Calculated properties

r2SCAN+U predicts that Cr3Fe2O12 (R-3) has a crystal density of 2.98 g/cc and an E_hull (compound itself excluded from the hull) of -25 meV per atom.
DFT (r2SCAN) predicts that Fe2Si (P-3m1) has a crystal density of 7.33 g/cc, an E_hull (compound itself excluded from the hull) of 28 meV per atom, a crystal binding energy relative to isolated atoms of 4.87 eV/atom and a DOS at E_F of 0.27 per eV per atom. Experiment gives Fe2Si (phase not stated) a density of 7 g/cm³.
r2SCAN+rVV10 gives Sn2RuBa6 (Fm-3m) a crystal density of 5.49 g/cc, an E_hull (compound itself excluded from the hull) of 188 meV per atom, a crystal binding energy relative to isolated atoms of 3.34 eV/atom and a DOS at E_F of 0.46 per eV per atom.
DFT (r2SCAN) predicts that ErLaO3 (P3m1) has a crystal density of 7.99 g/cc.
DFT (r2SCAN) predicts that Fe5CoN6 (C2) has a crystal density of 5.44 g/cc, an E_hull (compound itself excluded from the hull) of 56 meV per atom, a crystal binding energy relative to isolated atoms of 4.81 eV/atom and a DOS at E_F of 0.13 per eV per atom.
r2SCAN+rVV10 predicts that CsBa2LaPt2Zn2C12 (P-3m1) has a crystal density of 6.27 g/cc, an E_hull (compound itself excluded from the hull) of 6 meV per atom, a crystal binding energy relative to isolated atoms of 6.22 eV/atom and a DOS at E_F of 0.27 per eV per atom.
DFT (r2SCAN) gives SiC (P3) a crystal density of 3.21 g/cc, an E_hull (compound itself excluded from the hull) of 25 meV per atom and a crystal binding energy relative to isolated atoms of 6.42 eV/atom. In the lab, SiC (alpha, P63mc) shows a density of 3.15 g/cm³ (single crystal). In the lab, SiC (phase not stated) shows a cohesive energy of 6.34 eV per atom (bulk 3D crystal).
DFT (r2SCAN) predicts that V4CrAl4Ga2SiO24 (P1) has a crystal density of 3.60 g/cc, an E_hull (compound itself excluded from the hull) of 30 meV per atom and a crystal binding energy relative to isolated atoms of 5.81 eV/atom.
DFT (r2SCAN) predicts that Zr3Tl4O12 (P-1) has a crystal density of 8.39 g/cc, an E_hull (compound itself excluded from the hull) of 65 meV per atom and a crystal binding energy relative to isolated atoms of 5.25 eV/atom.
DFT (r2SCAN) gives Mn12Tl3Al14 (P4/mmm) a crystal density of 5.89 g/cc, an E_hull (compound itself excluded from the hull) of 49 meV per atom, a crystal binding energy relative to isolated atoms of 3.52 eV/atom and a DOS at E_F of 0.39 per eV per atom.
DFT (r2SCAN) gives NaGaTe2 (I4/mcm) a crystal density of 4.96 g/cc, an E_hull (compound itself excluded from the hull) of 8 meV per atom and a crystal binding energy relative to isolated atoms of 2.83 eV/atom.
r2SCAN+rVV10 predicts that CaBa4O5 (R-3m) has a crystal density of 5.92 g/cc and a crystal binding energy relative to isolated atoms of 5.41 eV/atom.
r2SCAN+rVV10 predicts that Sn2Al3LaCa2O12 (I41/acd) has a crystal density of 4.95 g/cc, an E_hull (compound itself excluded from the hull) of 1 meV per atom and a crystal binding energy relative to isolated atoms of 6.11 eV/atom.
DFT-LDA predicts that HgPt4La (F-43m) has a crystal density of 17.18 g/cc, an E_hull (compound itself excluded from the hull) of -82 meV per atom and a DOS at E_F of 0.29 per eV per atom.
r2SCAN+U+rVV10 predicts that Ti3Co9Si16B2O50 (P-1) has a crystal density of 3.53 g/cc and an E_hull (compound itself excluded from the hull) of 103 meV per atom.
DFT (r2SCAN) predicts that Zn2Si5O12 (C2) has a crystal density of 3.06 g/cc, an E_hull (compound itself excluded from the hull) of 52 meV per atom and a crystal binding energy relative to isolated atoms of 5.87 eV/atom.
DFT (r2SCAN) gives Pt3Ge2 (Pnma) a crystal density of 14.13 g/cc, an E_hull (compound itself excluded from the hull) of 157 meV per atom, a crystal binding energy relative to isolated atoms of 5.25 eV/atom and a DOS at E_F of 0.38 per eV per atom.
revTPSS predicts that Fe4ZnAl3 (I4/mmm) has a crystal density of 6.53 g/cc and a DOS at E_F of 0.67 per eV per atom.
DFT (r2SCAN) gives Al7Pt2Ti (I4/mmm) a crystal density of 6.30 g/cc, a crystal binding energy relative to isolated atoms of 4.87 eV/atom and a DOS at E_F of 0.315 per eV per atom.
DFT (r2SCAN) predicts that Mg7PbCaSi7F48 (R3) has a crystal density of 3.37 g/cc, an E_hull (compound itself excluded from the hull) of 18 meV per atom and a crystal binding energy relative to isolated atoms of 4.92 eV/atom.
r2SCAN+rVV10 predicts that Cs2Sb2TeS3 (P-1) has a crystal density of 4.42 g/cc and an E_hull (compound itself excluded from the hull) of 14 meV per atom.
r2SCAN+rVV10 gives BeCs2I4 (C2/m) a crystal density of 4.26 g/cc, an E_hull (compound itself excluded from the hull) of 35 meV per atom and a crystal binding energy relative to isolated atoms of 2.93 eV/atom.
DFT (PBEsol) predicts that epsilon-Bi2O3 (Pccn) has a crystal density of 8.79 g/cc and an E_hull (compound itself excluded from the hull) of 28 meV per atom. Experimentally, Bi2O3 (monoclinic, P21/c) has a density of 9.04 g/cm³.
DFT (r2SCAN) gives MgLi2SiTe2Se2 (Pc) a crystal density of 3.67 g/cc, an E_hull (compound itself excluded from the hull) of 17 meV per atom and a crystal binding energy relative to isolated atoms of 3.33 eV/atom.